[r2SCAN] BeLiN2H5F4 (Pna21, no. 33): electric field gradient Vzz at Li = 0.079 ×10²¹ V/m², lithium electric field gradient (EFG) asymmetry parameter = 0.95, absolute value of the nuclear quadrupole coupling constant of lithium = 0.076 MHz, highest ν_NQR(Li) = 0.043 MHz, electric field gradient Vzz at Be = -0.131 ×10²¹ V/m², beryllium electric field gradient (EFG) asymmetry parameter = 0.90
[r2SCAN] NiK2P2 (Cmcm, no. 63): electric field gradient Vzz at Ni = -4.68 ×10²¹ V/m², nickel electric field gradient (EFG) asymmetry parameter = 0.35, absolute value of the nuclear quadrupole coupling constant of nickel = 18.3 MHz, highest ν_NQR(Ni) = 9.35 MHz, electric field gradient Vzz at P = 6.11 ×10²¹ V/m², phosphorus electric field gradient (EFG) asymmetry parameter = 0.20